Calculated properties

According to ωB97M-V//r²SCAN+rVV10, adsorbed SiH₂ on alpha-cristobalite SiO₂(101), 4.9 single SiOH/nm² (coverage 0.61 per nm², reacted: SiOH3 (with OH from the surface, on Si)) (remark: the same calculation in r2SCAN+rVV10 missed its lab check; other products may be lower) has an E_ads for reactive adsorption from the gas phase (negative if exothermic) of -2.25 eV.